DFT results

| crystal | symmetry | case | method | density of electronic states g(E) within roughly 0.4 eV on either side of the Fermi level [states/eV per atom] |
|---|---|---|---|---|
| Sn2Te3 | R-3m | H_i^{0} center, simulation box of 35 atoms | rVV10 | 0.580 |